Calculated properties

Task: estimate the HSE result for the (010) surface plane of CrGa2Sb2 in Ibam (film 11.7 angstroms in thickness).
Answer: magnetization M 0.58 Bohr magnetons per atom

Q: What does r²SCAN give for the (11-20) surface plane of RbCrF6 in R-3 (film 7.5 angstroms in thickness)?
A: The magnetization M is 0.12 Bohr magnetons per atom.

Task: estimate the HSE result for the (11-20) surface plane of CoAg2Cu in R3m (film 4.1 angstroms in thickness).
Answer: magnetization M 0.55 Bohr magnetons per atom

Task: estimate the r²SCAN result for MnFe5Pt2Ni8 in P1.
Answer: magnetization M 1.55 Bohr magnetons per atom

Task: estimate the HSE result for the (100) surface plane of Sc4Ru3Fe in I4/mmm (film 11.2 angstroms in thickness).
Answer: magnetization M 0.43 Bohr magnetons per atom

Task: estimate the r2SCANh result for Mg3NiO4 in Cmmm.
Answer: magnetization M 0.25 Bohr magnetons per atom

Task: estimate the r²SCAN result for NbCo4Ag in F-43m.
Answer: magnetization M 0.97 Bohr magnetons per atom

Q: What does GGA-PBEsol give for the (100) surface plane of MgMnGe in P4/nmm (film 5.7 angstroms in thickness)?
A: The magnetization M is 0.80 Bohr magnetons per atom.